Relaxed structures from a DFT study of CH3N(CH)CH3 adsorbed on Al/Cu-terminated θ-CuAl2(101)

They can include metastable forms and reference structures, such as a clean host or a free molecule. Learned potentials proposed many of the starting structures, and made any amorphous part.

A slab (Al48C3Cu24H7N), relaxed in rev-vdW-DF2 with the first 30 atoms held:
83
Lattice="12.0884 0 0 -3.0221 11.6434 0 0 0 25" pbc="T T F"
Al 3.979 2.763 6
Al 10.023 2.763 6
Al 0.957 6.644 6
Al 7.001 6.644 6
Al -2.065 10.525 6
Al 3.979 10.525 6
Cu 0 1.254 6.348
Cu 6.044 1.254 6.348
Cu 3.022 5.135 6.348
Cu 9.066 5.135 6.348
Cu 0 9.016 6.348
Cu 6.044 9.016 6.348
Al 0.957 3.626 6.696
Al 7.001 3.626 6.696
Al 3.979 7.507 6.696
Al 10.023 7.507 6.696
Al 0.957 11.388 6.696
Al 7.001 11.388 6.696
Al 2.065 1.235 7.896
Al 8.11 1.235 7.896
Al -0.957 5.116 7.896
Al 5.088 5.116 7.896
Al 2.065 8.997 7.896
Al 8.11 8.997 7.896
Cu 3.022 3.607 8.244
Cu 9.066 3.607 8.244
Cu 0 7.488 8.244
Cu 6.044 7.488 8.244
Cu 3.022 11.369 8.244
Cu 9.066 11.369 8.244
Al 5.081 2.095 8.587
Al 11.117 2.079 8.584
Al 2.057 5.968 8.575
Al 8.085 5.97 8.586
Al -0.983 9.83 8.613
Al 5.059 9.835 8.613
Al 0.96 3.571 9.742
Al 7.018 3.57 9.744
Al 7.012 11.332 9.743
Al 0.951 11.356 9.697
Al 3.983 7.444 9.794
Al 10.024 7.441 9.761
Cu 2.998 2.04 10.122
Cu 9.054 2.038 10.127
Cu -0.019 5.929 10.137
Cu 6.035 5.928 10.147
Cu 3.025 9.796 10.19
Cu 9.027 9.796 10.153
Al 7.036 0.431 10.55
Al 0.955 0.501 10.494
Al 4.024 4.315 10.462
Al 10.023 4.383 10.494
Al 0.988 8.262 10.542
Al 6.839 8.323 10.623
Al 11.106 2.018 11.639
Al 2.031 5.8 11.573
Al 8.059 5.893 11.627
Al 5.035 1.959 11.657
Al -0.972 9.797 11.673
Cu 3.004 0.458 12.01
Cu 9.142 0.476 12.032
Cu 0.006 4.313 12.025
Cu 6.081 4.258 12.019
Cu 9.077 8.202 12.026
Al 4.973 9.855 12.037
Cu 3.018 8.061 12.092
Al 1.826 10.569 12.247
Al 7.763 2.546 12.307
Al 1.679 2.55 12.332
Al 4.635 6.226 12.332
Al -1.379 6.396 12.34
Al 7.753 10.339 12.34
C 3.77 9.28 13.526
N 2.687 10.203 14.016
H 6.974 0.253 14.154
H 1.292 8.633 14.33
H 4.215 8.762 14.395
C 3.227 11.359 14.778
C 1.712 9.484 14.884
H 5.429 0.393 15.061
H 0.905 10.168 15.185
H 3.736 10.989 15.684
H 2.234 9.105 15.778

A slab (Al48C3Cu24H7N), relaxed in rev-vdW-DF2 with the first 30 atoms held:
83
Lattice="12.0884 0 0 -3.0221 11.6434 0 0 0 25" pbc="T T F"
Al 3.979 2.763 6
Al 10.023 2.763 6
Al 0.957 6.644 6
Al 7.001 6.644 6
Al -2.065 10.525 6
Al 3.979 10.525 6
Cu 0 1.254 6.348
Cu 6.044 1.254 6.348
Cu 3.022 5.135 6.348
Cu 9.066 5.135 6.348
Cu 0 9.016 6.348
Cu 6.044 9.016 6.348
Al 0.957 3.626 6.696
Al 7.001 3.626 6.696
Al 3.979 7.507 6.696
Al 10.023 7.507 6.696
Al 0.957 11.388 6.696
Al 7.001 11.388 6.696
Al 2.065 1.235 7.896
Al 8.11 1.235 7.896
Al -0.957 5.116 7.896
Al 5.088 5.116 7.896
Al 2.065 8.997 7.896
Al 8.11 8.997 7.896
Cu 3.022 3.607 8.244
Cu 9.066 3.607 8.244
Cu 0 7.488 8.244
Cu 6.044 7.488 8.244
Cu 3.022 11.369 8.244
Cu 9.066 11.369 8.244
Al 5.063 2.081 8.577
Al 11.104 2.087 8.574
Al 2.044 5.966 8.582
Al 8.097 5.965 8.592
Al -0.971 9.836 8.587
Al 5.072 9.848 8.568
Al 7.015 3.545 9.72
Al 0.951 3.57 9.736
Al 3.98 7.467 9.748
Al 0.953 11.346 9.715
Al 10.051 7.437 9.761
Al 7.011 11.33 9.751
Cu 9.046 2.03 10.132
Cu 3 2.054 10.142
Cu 6.027 5.904 10.13
Cu 3.005 9.804 10.137
Cu 9.06 9.797 10.142
Cu 0.013 5.918 10.187
Al 0.961 0.484 10.491
Al 6.999 0.501 10.49
Al 10.003 4.362 10.49
Al 1.022 8.201 10.536
Al 7.018 8.242 10.51
Al 3.875 4.412 10.576
Al 5.033 1.974 11.633
Al 11.056 1.958 11.647
Al -0.967 9.748 11.624
Al 5.086 9.813 11.565
Al 8.043 5.87 11.659
Al 1.94 5.803 11.933
Cu 3.012 0.435 12.021
Cu 9.087 0.423 12.03
Cu -0.068 4.246 12.021
Cu 6.094 4.231 11.965
Cu 9.096 8.186 12.026
Cu 3.076 8.313 12.056
Al 4.852 6.379 12.227
Al 1.611 2.498 12.306
Al 7.721 2.485 12.35
Al -1.419 6.342 12.328
Al 7.739 10.3 12.332
Al 1.715 10.398 12.282
C 3.571 7.089 13.549
N 2.432 6.186 13.909
H 3.617 4.443 14.134
H 1.027 7.76 14.076
H 3.962 7.602 14.444
C 2.883 5.023 14.712
C 1.393 6.915 14.676
H 0.562 6.235 14.91
H 2.022 4.384 14.956
H 3.36 5.379 15.641
H 1.829 7.306 15.612

A slab (Al48C3Cu24H7N), relaxed in rev-vdW-DF2 with the first 30 atoms held:
83
Lattice="12.0884 0 0 -3.0221 11.6434 0 0 0 25" pbc="T T F"
Al 3.979 2.763 6
Al 10.023 2.763 6
Al 0.957 6.644 6
Al 7.001 6.644 6
Al -2.065 10.525 6
Al 3.979 10.525 6
Cu 0 1.254 6.348
Cu 6.044 1.254 6.348
Cu 3.022 5.135 6.348
Cu 9.066 5.135 6.348
Cu 0 9.016 6.348
Cu 6.044 9.016 6.348
Al 0.957 3.626 6.696
Al 7.001 3.626 6.696
Al 3.979 7.507 6.696
Al 10.023 7.507 6.696
Al 0.957 11.388 6.696
Al 7.001 11.388 6.696
Al 2.065 1.235 7.896
Al 8.11 1.235 7.896
Al -0.957 5.116 7.896
Al 5.088 5.116 7.896
Al 2.065 8.997 7.896
Al 8.11 8.997 7.896
Cu 3.022 3.607 8.244
Cu 9.066 3.607 8.244
Cu 0 7.488 8.244
Cu 6.044 7.488 8.244
Cu 3.022 11.369 8.244
Cu 9.066 11.369 8.244
Al 5.096 2.083 8.59
Al 11.113 2.076 8.606
Al 2.053 5.975 8.57
Al 8.101 5.96 8.59
Al -0.982 9.844 8.569
Al 5.056 9.842 8.574
Al 0.948 3.606 9.725
Al 10.026 7.476 9.722
Al 0.979 11.296 9.722
Al 6.988 11.325 9.731
Al 7.034 3.564 9.768
Al 3.994 7.449 9.756
Cu 3.035 2.029 10.12
Cu -0.021 5.93 10.143
Cu 6.043 5.925 10.141
Cu 3.007 9.793 10.139
Cu 9.043 9.816 10.142
Cu 9.097 2.055 10.204
Al 0.89 0.533 10.539
Al 6.978 0.494 10.504
Al 4.021 4.377 10.49
Al 10.028 4.389 10.48
Al 0.959 8.257 10.498
Al 7.005 8.261 10.494
Al 2.053 5.882 11.598
Al -1.001 9.752 11.623
Al 5.039 2.013 11.672
Al 8.07 5.89 11.661
Al 5.01 9.724 11.661
Cu 3.081 0.388 11.946
Al 11.007 1.841 11.888
Cu 8.985 0.371 12.032
Cu 6.075 4.318 12.037
Cu 0.026 4.408 12.032
Cu 3.032 8.172 12.031
Cu 9.061 8.213 12.026
Al 1.784 2.601 12.205
Al 7.701 2.522 12.344
Al 4.711 6.416 12.342
Al -1.345 6.487 12.284
Al 1.668 10.253 12.342
Al 7.669 10.291 12.312
C -0.328 2.961 13.376
H 0.46 0.435 13.986
N 0.958 2.493 14.023
H 11.054 3.314 14.15
H 1.623 4.452 14.474
C 0.821 1.184 14.703
C 1.495 3.488 14.984
H 1.798 0.864 15.093
H 2.461 3.14 15.377
H 0.095 1.272 15.529
H 0.782 3.616 15.816

A slab (Al48C3Cu24H7N), relaxed in rev-vdW-DF2 with the first 30 atoms held:
83
Lattice="12.0884 0 0 -3.0221 11.6434 0 0 0 25" pbc="T T F"
Al 3.979 2.763 6
Al 10.023 2.763 6
Al 0.957 6.644 6
Al 7.001 6.644 6
Al -2.065 10.525 6
Al 3.979 10.525 6
Cu 0 1.254 6.348
Cu 6.044 1.254 6.348
Cu 3.022 5.135 6.348
Cu 9.066 5.135 6.348
Cu 0 9.016 6.348
Cu 6.044 9.016 6.348
Al 0.957 3.626 6.696
Al 7.001 3.626 6.696
Al 3.979 7.507 6.696
Al 10.023 7.507 6.696
Al 0.957 11.388 6.696
Al 7.001 11.388 6.696
Al 2.065 1.235 7.896
Al 8.11 1.235 7.896
Al -0.957 5.116 7.896
Al 5.088 5.116 7.896
Al 2.065 8.997 7.896
Al 8.11 8.997 7.896
Cu 3.022 3.607 8.244
Cu 9.066 3.607 8.244
Cu 0 7.488 8.244
Cu 6.044 7.488 8.244
Cu 3.022 11.369 8.244
Cu 9.066 11.369 8.244
Al 5.076 2.086 8.589
Al 11.116 2.077 8.583
Al 2.052 5.959 8.572
Al 8.091 5.969 8.587
Al 5.054 9.835 8.596
Al -0.955 9.851 8.631
Al 0.962 3.564 9.749
Al 7.014 3.574 9.738
Al 7.001 11.318 9.741
Al 3.965 7.447 9.785
Al 10.024 7.447 9.762
Al 1.002 11.345 9.771
Cu 3.004 2.033 10.125
Cu 9.056 2.042 10.122
Cu -0.029 5.921 10.136
Cu 6.032 5.933 10.136
Cu 3.038 9.801 10.203
Cu 9.026 9.796 10.152
Al 0.968 0.495 10.491
Al 4.027 4.321 10.457
Al 10.016 4.381 10.497
Al 0.974 8.243 10.492
Al 7.032 0.44 10.554
Al 6.846 8.319 10.615
Al 5.045 1.977 11.646
Al 11.116 2.019 11.629
Al 2.021 5.786 11.573
Al 8.051 5.89 11.627
Al -1.022 9.772 11.686
Cu 3.013 0.453 12.02
Cu 9.153 0.484 12.012
Cu 0.002 4.311 12.027
Cu 6.078 4.277 12.016
Cu 9.057 8.19 12.03
Al 4.928 9.869 12.036
Cu 2.995 8.051 12.068
Al 1.683 2.553 12.335
Al 7.758 2.557 12.296
Al 4.646 6.271 12.302
Al -1.388 6.39 12.342
Al 1.64 10.337 12.336
Al 7.72 10.313 12.334
C 2.782 9.346 13.612
H 6.488 0.292 13.987
N 4.121 9.919 13.96
H 4.992 8.034 14.397
H 2.31 8.906 14.508
C 4.003 11.234 14.638
C 4.88 9.021 14.866
H 5.004 11.637 14.851
H 5.874 9.447 15.064
H 3.437 11.11 15.577
H 4.331 8.903 15.816

A slab (Al48C3Cu24H7N), relaxed in rev-vdW-DF2 with the first 30 atoms held:
83
Lattice="12.0884 0 0 -3.0221 11.6434 0 0 0 25" pbc="T T F"
Al 3.979 2.763 6
Al 10.023 2.763 6
Al 0.957 6.644 6
Al 7.001 6.644 6
Al -2.065 10.525 6
Al 3.979 10.525 6
Cu 0 1.254 6.348
Cu 6.044 1.254 6.348
Cu 3.022 5.135 6.348
Cu 9.066 5.135 6.348
Cu 0 9.016 6.348
Cu 6.044 9.016 6.348
Al 0.957 3.626 6.696
Al 7.001 3.626 6.696
Al 3.979 7.507 6.696
Al 10.023 7.507 6.696
Al 0.957 11.388 6.696
Al 7.001 11.388 6.696
Al 2.065 1.235 7.896
Al 8.11 1.235 7.896
Al -0.957 5.116 7.896
Al 5.088 5.116 7.896
Al 2.065 8.997 7.896
Al 8.11 8.997 7.896
Cu 3.022 3.607 8.244
Cu 9.066 3.607 8.244
Cu 0 7.488 8.244
Cu 6.044 7.488 8.244
Cu 3.022 11.369 8.244
Cu 9.066 11.369 8.244
Al 5.069 2.08 8.587
Al 11.125 2.093 8.588
Al 2.041 5.96 8.586
Al 8.09 5.952 8.577
Al -0.993 9.839 8.58
Al 5.087 9.845 8.613
Al 10.03 7.44 9.749
Al 0.964 11.322 9.747
Al 7.019 11.377 9.735
Al 0.979 3.563 9.767
Al 7.013 3.56 9.76
Al 3.99 7.436 9.759
Cu 3.006 2.03 10.147
Cu 9.048 2.047 10.135
Cu -0.016 5.912 10.149
Cu 6.024 5.912 10.146
Cu 3.006 9.797 10.14
Cu 9.024 9.813 10.168
Al 0.95 0.484 10.52
Al 7.002 0.498 10.491
Al 10.049 4.348 10.495
Al 3.983 4.356 10.5
Al 0.998 8.219 10.495
Al 7.027 8.224 10.487
Al -0.948 9.744 11.528
Al 5.04 1.987 11.648
Al 8.083 5.854 11.592
Al 11.069 1.982 11.658
Al 2.009 5.853 11.656
Al 5.005 9.753 11.658
Cu 3.047 0.406 12.03
Cu 9.043 0.442 12.012
Cu 0.027 4.277 12.039
Cu 6.066 4.3 12.034
Cu 3.043 8.17 12.038
Cu 9.156 8.175 12.039
Al 1.649 2.475 12.347
Al 7.7 2.514 12.349
Al -1.361 6.337 12.338
Al 4.639 6.342 12.33
Al 1.671 10.261 12.337
Al 7.608 10.278 12.273
C 8.703 9.512 13.76
H -2.468 10.097 13.94
H 6.431 8.36 14.215
H 7.45 6.923 14.536
C 7.2 7.945 14.882
N 8.374 8.798 14.866
H 9.929 7.534 15.514
C 9.4 8.455 15.836
H 6.801 7.882 15.904
H -1.957 9.269 15.908
H 8.946 8.278 16.82
